First-principles data

The reaction In-O + H2 → In-H + H-O of one molecule with one In-O bond in amorphous In2O3 network (at one 2.11 Å bond picked for a low transition state, with the attacked In bonded to 5 O, and the leaving O to 4 In at angles of 105°, 109° and 121° to the bond, before the molecule comes) was studied in r²SCAN+rVV10 (remark: a learned potential made the glass), where its net Bader charge of the indium atom under attack equals 1.88 e and its net atomic charge of the leaving O from Bader analysis equals -1.28 e.